Computed values

We ran scalar-relativistic r2SCAN on the isolated neutral Ba–Ba diatomic system (for the lowest-energy unrestricted determinant found) (remark: spin-contaminated, so the true ground state's may differ) and found that its number of spin-up minus spin-down electrons with the atoms 0.35 Å apart is 0.00, its number of spin-up minus spin-down electrons with the atoms 0.7 Å apart is 0.00, its number of spin-up minus spin-down electrons with the atoms 1.6 Å apart is 0.00, its number of spin-up minus spin-down electrons with the atoms 1.8 Å apart is 2, its number of spin-up minus spin-down electrons with the atoms 3 Å apart is 2 and its number of spin-up minus spin-down electrons with the atoms 3.25 Å apart is 2.

When interstitial Si in Dy2O3 (space group Ia-3) (in the growth that favours it most, with chemical potentials relative to the elements of 0 eV for Si) is calculated with r2SCAN with HSE06 band edges (remark: a lower state may be missing; the guest's 4f shell is frozen; not checked against measurements), the formation energy E_f of the defect with charge +2 for a Fermi level at the top of the valence band is -3.74 eV, the formation energy E_f of the defect with charge +1 for a Fermi level at the top of the valence band is 0.74 eV and the formation energy E_f of the defect with charge 0 for a Fermi level at the top of the valence band is 4.68 eV.

We ran ωB97M-V//ωB97X-D3(BJ) on the gas-phase ion-pair formation e⁻ + Co(O2CH)2 → Co(O2CH)⁺ + O2CH⁻ + e⁻ (remark: not checked against measurements) and found that its thermodynamic threshold (T = 0 K) is 9.01 eV.

When Na-Al co-doped wurtzite ZnO with 16.7% Na and 16.7% Al on the cation sites (σ = 0, Zn32Na8Al8O48 SQS (one configuration), lowest path found for P reversal of 48 f.u., no constraint on the path) is calculated with PBEsol (remark: not checked against measurements), the ferroelectric switching barrier is 38.6 meV per formula unit.

We ran ωB97M(2)//PBE0-D3(BJ) on the gas-phase reaction TiCp2(NMe2)2 → TiCp2(NMe2) + NMe2 (remark: not checked against measurements) and found that its bond dissociation enthalpy at 298 K is 198.4 kJ/mol.

When C-site Al in 4H-SiC (space group P63mc) (lowest-energy configuration for each charge state) is calculated with HSE06 (remark: the same atoms are lower as another defect; the spin is unsure; not checked against measurements), the algebraically smallest eigenvalue of Pij, the elastic dipole tensor, in the +1 charge state with EF at the valence-band edge (positive if the crystal expands) is 21.4 eV, the middle of the three eigenvalues of the elastic dipole P, charge state q = +1, Fermi level pinned at the VBM, P > 0 for expansion is 21.4 eV and the P_max(q = +1, EF = E_VBM), largest eigenvalue of the elastic dipole tensor (positive = expansion) is 30.0 eV.

When the reaction SiH4(g) → SiH3* + H* (dissociative adsorption; SiH3 goes to the Ge atom and H to the Ga atom) at the two atoms of one dimer (bare Ge and bare Ga) on 2×1-reconstructed clean Ge(001) (slab model with a 2.56 nm² lateral cell) is calculated with transition-state theory on rev-vdW-DF2//r2SCAN+rVV10 (remark: r2SCAN+rVV10 missed its lab check on barriers), the decadic logarithm of the rate per available site in 1/s, from the gas phase over the barrier, at 1 Torr and 300 °C is -2.0, the decadic logarithm of the rate per available site in 1/s, from the gas phase over the barrier, at 1 Torr and 400 °C is -1.2, the decadic logarithm of the rate per available site in 1/s, from the gas phase over the barrier, at 1 Torr and 500 °C is -0.6, the log k (base 10, s⁻¹) referenced to the adsorbed state, T = 300 °C is 5.1, the log k (base 10, s⁻¹) referenced to the adsorbed state, T = 400 °C is 6.1 and the log k (base 10, s⁻¹) referenced to the adsorbed state, T = 500 °C is 6.9.

When H2 adsorbed on Si(100)-(2×1) with one NH2 and one H per dimer, all NH2 on the same side of the row (coverage 0.85 × 10¹⁴ cm⁻², molecular state) is calculated with rev-vdW-DF2//r2SCAN+rVV10 (remark: not checked against measurements), the energy of adsorption, negative when adsorption is favorable is -0.06 eV.

We ran harmonic transition-state theory on rev-vdW-DF2 on CH3C(C)OH* + O* -> CH3C(C)O* + OH* on Ru (0001) (remark: this method missed its lab check on barriers; no saddle was found on the path) and found that its log10 of the forward reaction rate per site in s⁻¹ at unit coverages and 200 °C is 7.9, its log10 of the forward reaction rate per site in s⁻¹ at unit coverages and 300 °C is 9.0 and its log10 of the forward reaction rate per site in s⁻¹ at unit coverages and 400 °C is 9.7.

When a surface Ru atom (bonded to H, 6 Al and 4 Ru; level with the adsorbate-free surface's top heavy atom) beside intact adsorbed HfCp(NMe2)3 on clean (110) surface of RuAl (adsorption density 1.00 nm⁻²) is calculated with r2SCAN on r2SCAN+rVV10 geometries (remark: partly dissociated, with a bond stretched by over 18%; at best metastable, as a reacted form is lower), the Ru Bader charge (ground state) is -1.70 e and the Bader charge on core-ionised Ru, counting the hole's positive charge is -1.54 e.

We ran r2SCAN+rVV10 on a C atom (bonded to 3 H and C; one of 3 alike) of intact adsorbed GaEt3 on amorphous HfO2 with 6.7 OH per nm² (coverage 0.84 per nm²) (remark: one small patch, and a learned potential made the glass) and found that its distance from C to its nearest bonded H neighbour is 1.09 Å, its longest C–H bond length is 1.10 Å, its r(C-C) is 1.53 Å and its perpendicular height above the outermost heavy atom of the adsorbate-free substrate is 1.0 Å.

We ran r2SCAN-D4/SMD//B3LYP-D4 on the aqueous cleavage of the Si-O bond of Si(CH3)3-OSi(OH)3 (a cluster model of a silylated oxide or low-k film) by H3PO4 (explicit solvation by 3 extra waters, 1 molar etchant, direct channel, not via an adduct) (remark: this method missed its lab check) and found that its Gibbs energy of activation at 25 °C taken as the largest increase from the reactants or any preceding minimum is 102.5 kJ/mol and its log10(k_Eyring/s⁻¹) per bond at 25 °C with 1 mol/L etchant is -5.2.

When the gas-phase reaction WF6 + SiH3OH → W(OSiH3)F5 + HF (second reactant: a molecular model of a lone silanol, in its smallest model; surface modeled: silica) is calculated with transition-state theory with Eckart tunneling on r2SCAN-D4//ωB97X-D3(BJ) (remark: not checked against measurements), the log10 of the bimolecular rate constant in cm³/(molecule·s) at 100 °C (high-pressure limit) is -21.5, the log10 of the bimolecular rate constant in cm³/(molecule·s) at 200 °C (high-pressure limit) is -20.0, the log10 of the bimolecular rate constant in cm³/(molecule·s) at 300 °C (high-pressure limit) is -19.1 and the log10 of the bimolecular rate constant in cm³/(molecule·s) at 400 °C (high-pressure limit) is -18.4.

We ran PBEsol on wurtzite AlN with Mg on 8.33% of the cation sites and Si on 8.33% of the cation sites ((0001) film at +3% biaxial strain, one quasi-random Al40Mg4Si4N48 cell) (remark: not checked against measurements) and found that its longitudinal bulk acoustic wave velocity along the c axis, open circuit is 9.84 km s⁻¹.

When an O atom (neighbours In at 2.10 Å (which has 5 O), In at 2.16 Å (4 O), In at 2.26 Å (6 O), In at 2.45 Å (6 O); 2.27 Å from the defect) at an O vacancy (charge +2; the missing O was bonded to 3 In; nearest metals In at 2.1 Å, In at 2.2 Å, In at 2.3 Å, In at 3.2 Å and In at 3.3 Å) in amorphous oxide with a metal composition of In:Ga:Zn = 3:1:1 is calculated with r2SCAN (remark: not checked against measurements; a learned potential made the glass; without the cell's charged background, about 0.2 eV higher per unit of positive charge; with the core hole its sign may differ), the initial-state O 1s binding energy relative to the average for oxygen in the defect-free film is 0.60 eV and the initial-state contribution to the O 1s binding energy shift, referenced to the same atom with no defect present is 1.09 eV.

When Hf-doped wurtzite ZnO with Hf on 4.17% of cation sites and charge-compensating vacancies on 4.17% of cation sites (fully relaxed, single Zn44Hf2O48 SQS) is calculated with r2SCAN (remark: the same calculation in r2SCAN+rVV10 missed its lab check), the high-frequency dielectric constant perpendicular to the c axis is 4.22 and the ε∞,∥ is 4.29.